## tetragonal TiGeSb (space group P4/nmm, No. 129), relaxed using the r2SCAN functional
HSE06 + Boltzmann transport with a constant mean free path results
remark: the same calculation in r2SCAN missed its lab check; a component's sign depends on the scattering that is assumed; so anisotropic that a polycrystal's value can lie far from the mean
ordinary Hall coefficient for B ∥ a and ω$_{cτ}$ ≪ 1 at 295 K (R$_{H}$ < 0 for electrons): 3.37 ×10⁻¹⁰ m³/C
low-field ordinary Hall coeff. (295 K, B ∥ c, n-type negative): 3.53 ×10⁻¹⁰ m³/C
orientation-averaged normal Hall coefficient at 295 K (low field, negative for n-type conduction): 3.43 ×10⁻¹⁰ m³/C

## orthorhombic YRhSi (space group Pnma, No. 62), r2SCAN-optimized geometry with lattice parameters b < a < c
r2SCAN + Boltzmann transport with a constant mean free path results
remark: this method missed its lab check; the bands' parts of the mean Hall coefficient nearly cancel, so unequal scattering could change even its sign
ordinary Hall coefficient for B ∥ a and ω$_{cτ}$ ≪ 1 at 295 K (R$_{H}$ < 0 for electrons): 2.41 ×10⁻¹⁰ m³/C
ordinary low-field Hall coefficient R$_{H}$ for B ∥ b at 295 K (negative for electrons): 2.06 ×10⁻¹⁰ m³/C
low-field ordinary Hall coeff. (295 K, B ∥ c, n-type negative): -3.65 ×10⁻¹⁰ m³/C
orientation-averaged normal Hall coefficient at 295 K (low field, negative for n-type conduction): 0.274 ×10⁻¹⁰ m³/C

## orthorhombic YCoAl$_{2}$ (space group Cmcm, No. 63), geometry optimized at the r²SCAN level, axis convention a < c < b
r2SCAN+SOC + Boltzmann transport with a constant relaxation time results
remark: the same calculation in r2SCAN missed its lab check on Hall coefficients for a constant mean free path
ordinary Hall coefficient for B ∥ a and ω$_{cτ}$ ≪ 1 at 295 K (R$_{H}$ < 0 for electrons): -1.39 ×10⁻¹⁰ m³/C
ordinary low-field Hall coefficient R$_{H}$ for B ∥ b at 295 K (negative for electrons): 2.37 ×10⁻¹⁰ m³/C
low-field ordinary Hall coeff. (295 K, B ∥ c, n-type negative): -1.29 ×10⁻¹⁰ m³/C
orientation-averaged normal Hall coefficient at 295 K (low field, negative for n-type conduction): -0.101 ×10⁻¹⁰ m³/C

## cubic Y$_{4}$RuCd (space group F$\bar{4}$3m, No. 216), relaxed using the r2SCAN functional
r2SCAN+SOC + Boltzmann transport with a constant mean free path results
remark: the same calculation in r2SCAN missed its lab check
ordinary R$_{H}$ (295 K, B → 0): 1.81 ×10⁻¹⁰ m³/C

## V5SiB2 (space group I4/mcm), r2SCAN structure
HSE06 + Boltzmann transport with a constant relaxation time results
remark: the same calculation in r2SCAN missed its lab check on Hall coefficients for a constant mean free path
ordinary Hall coefficient for B ∥ a and ω$_{cτ}$ ≪ 1 at 295 K (R$_{H}$ < 0 for electrons): 4.54 ×10⁻¹⁰ m³/C
low-field ordinary Hall coeff. (295 K, B ∥ c, n-type negative): 8.45 ×10⁻¹⁰ m³/C
orientation-averaged normal Hall coefficient at 295 K (low field, negative for n-type conduction): 5.85 ×10⁻¹⁰ m³/C

## tetragonal Ir$_{5}$Sn$_{7}$ (space group I4mm, No. 107), relaxed using the r2SCAN functional
LAK + Boltzmann transport with a constant mean free path results
remark: the same calculation in r2SCAN missed its lab check
ordinary Hall coefficient for B ∥ a and ω$_{cτ}$ ≪ 1 at 295 K (R$_{H}$ < 0 for electrons): 15.1 ×10⁻¹⁰ m³/C
low-field ordinary Hall coeff. (295 K, B ∥ c, n-type negative): 12.2 ×10⁻¹⁰ m³/C
orientation-averaged normal Hall coefficient at 295 K (low field, negative for n-type conduction): 14.1 ×10⁻¹⁰ m³/C

## Sc6Pb5 (space group Ibam), r2SCAN structure, axes c < a < b
HSE06 + Boltzmann transport with a constant mean free path results
remark: the same calculation in r2SCAN missed its lab check; a component's sign depends on the scattering that is assumed
ordinary Hall coefficient for B ∥ a and ω$_{cτ}$ ≪ 1 at 295 K (R$_{H}$ < 0 for electrons): 7.74 ×10⁻¹⁰ m³/C
ordinary low-field Hall coefficient R$_{H}$ for B ∥ b at 295 K (negative for electrons): 12.9 ×10⁻¹⁰ m³/C
low-field ordinary Hall coeff. (295 K, B ∥ c, n-type negative): 0.584 ×10⁻¹⁰ m³/C
orientation-averaged normal Hall coefficient at 295 K (low field, negative for n-type conduction): 7.08 ×10⁻¹⁰ m³/C

## L12 LaTl3 (space group Pm-3m), r2SCAN structure
r2SCAN + Boltzmann transport with a constant mean free path results
remark: this method missed its lab check; the mean Hall coefficient's sign depends on the scattering that is assumed; the bands' parts of the mean Hall coefficient nearly cancel, so unequal scattering could change even its sign
ordinary R$_{H}$ (295 K, B → 0): 1.11 ×10⁻¹⁰ m³/C

## tetragonal Nb$_{5}$Pd$_{4}$As$_{4}$ (space group I4/m, No. 87), relaxed using the r2SCAN functional
r2SCAN+SOC + Boltzmann transport with a constant mean free path results
remark: the same calculation in r2SCAN missed its lab check
ordinary Hall coefficient for B ∥ a and ω$_{cτ}$ ≪ 1 at 295 K (R$_{H}$ < 0 for electrons): 1.90 ×10⁻¹⁰ m³/C
low-field ordinary Hall coeff. (295 K, B ∥ c, n-type negative): 7.51 ×10⁻¹⁰ m³/C
orientation-averaged normal Hall coefficient at 295 K (low field, negative for n-type conduction): 3.77 ×10⁻¹⁰ m³/C

## tetragonal La$_{3}$In$_{4}$Ge (space group I4/mcm, No. 140), relaxed using the r2SCAN functional
LAK + Boltzmann transport with a constant mean free path results
remark: the same calculation in r2SCAN missed its lab check; the mean Hall coefficient's sign depends on the scattering that is assumed
ordinary Hall coefficient for B ∥ a and ω$_{cτ}$ ≪ 1 at 295 K (R$_{H}$ < 0 for electrons): -0.970 ×10⁻¹⁰ m³/C
low-field ordinary Hall coeff. (295 K, B ∥ c, n-type negative): 6.23 ×10⁻¹⁰ m³/C
orientation-averaged normal Hall coefficient at 295 K (low field, negative for n-type conduction): 1.43 ×10⁻¹⁰ m³/C

## tetragonal Pt$_{5}$ZnP (space group P4/mmm, No. 123), relaxed using the r2SCAN functional
HSE06 + Boltzmann transport with a constant relaxation time results
remark: the same calculation in r2SCAN missed its lab check on Hall coefficients for a constant mean free path
ordinary Hall coefficient for B ∥ a and ω$_{cτ}$ ≪ 1 at 295 K (R$_{H}$ < 0 for electrons): 3.96 ×10⁻¹⁰ m³/C
low-field ordinary Hall coeff. (295 K, B ∥ c, n-type negative): 1.62 ×10⁻¹⁰ m³/C
orientation-averaged normal Hall coefficient at 295 K (low field, negative for n-type conduction): 3.18 ×10⁻¹⁰ m³/C

## tetragonal BaAu$_{2}$Sn$_{2}$ (space group P4/nmm, No. 129), relaxed using the r2SCAN functional
HSE06 + Boltzmann transport with a constant mean free path results
remark: the same calculation in r2SCAN missed its lab check; so anisotropic that a polycrystal's value can lie far from the mean
ordinary Hall coefficient for B ∥ a and ω$_{cτ}$ ≪ 1 at 295 K (R$_{H}$ < 0 for electrons): 3.99 ×10⁻¹⁰ m³/C
low-field ordinary Hall coeff. (295 K, B ∥ c, n-type negative): -1.75 ×10⁻¹⁰ m³/C
orientation-averaged normal Hall coefficient at 295 K (low field, negative for n-type conduction): 2.08 ×10⁻¹⁰ m³/C

## orthorhombic ScIrGe (space group Pnma, No. 62), r2SCAN-optimized geometry with lattice parameters b < a < c
HSE06 + Boltzmann transport with a constant mean free path results
remark: the same calculation in r2SCAN missed its lab check; its Fermi surface is small, so slight doping could change this greatly; the mean Hall coefficient's sign depends on the scattering that is assumed
ordinary Hall coefficient for B ∥ a and ω$_{cτ}$ ≪ 1 at 295 K (R$_{H}$ < 0 for electrons): 50.1 ×10⁻¹⁰ m³/C
ordinary low-field Hall coefficient R$_{H}$ for B ∥ b at 295 K (negative for electrons): 44.3 ×10⁻¹⁰ m³/C
low-field ordinary Hall coeff. (295 K, B ∥ c, n-type negative): -72.4 ×10⁻¹⁰ m³/C
orientation-averaged normal Hall coefficient at 295 K (low field, negative for n-type conduction): 7.31 ×10⁻¹⁰ m³/C

## tetragonal Hf$_{2}$Al (space group I4/mcm, No. 140), relaxed using the r2SCAN functional
LAK + Boltzmann transport with a constant mean free path results
remark: the same calculation in r2SCAN missed its lab check; so anisotropic that a polycrystal's value can lie far from the mean
ordinary Hall coefficient for B ∥ a and ω$_{cτ}$ ≪ 1 at 295 K (R$_{H}$ < 0 for electrons): 0.281 ×10⁻¹⁰ m³/C
low-field ordinary Hall coeff. (295 K, B ∥ c, n-type negative): 5.29 ×10⁻¹⁰ m³/C
orientation-averaged normal Hall coefficient at 295 K (low field, negative for n-type conduction): 1.95 ×10⁻¹⁰ m³/C

## h-Al$_{2}$Ti, geometry optimized at the r²SCAN level, axis convention a < c < b
PBEsol + Boltzmann transport with a constant mean free path results
remark: the same calculation in r2SCAN missed its lab check
ordinary Hall coefficient for B ∥ a and ω$_{cτ}$ ≪ 1 at 295 K (R$_{H}$ < 0 for electrons): -1.46 ×10⁻¹⁰ m³/C
ordinary low-field Hall coefficient R$_{H}$ for B ∥ b at 295 K (negative for electrons): -2.15 ×10⁻¹⁰ m³/C
low-field ordinary Hall coeff. (295 K, B ∥ c, n-type negative): 0.195 ×10⁻¹⁰ m³/C
orientation-averaged normal Hall coefficient at 295 K (low field, negative for n-type conduction): -1.14 ×10⁻¹⁰ m³/C

## α-ZrSi (space group Pnma), r2SCAN structure, axes b < c < a
r2SCAN+SOC + Boltzmann transport with a constant relaxation time results
remark: the same calculation in r2SCAN missed its lab check on Hall coefficients for a constant mean free path; a component's sign depends on the scattering that is assumed
ordinary Hall coefficient for B ∥ a and ω$_{cτ}$ ≪ 1 at 295 K (R$_{H}$ < 0 for electrons): -16.0 ×10⁻¹⁰ m³/C
ordinary low-field Hall coefficient R$_{H}$ for B ∥ b at 295 K (negative for electrons): -28.6 ×10⁻¹⁰ m³/C
low-field ordinary Hall coeff. (295 K, B ∥ c, n-type negative): -9.10 ×10⁻¹⁰ m³/C
orientation-averaged normal Hall coefficient at 295 K (low field, negative for n-type conduction): -17.9 ×10⁻¹⁰ m³/C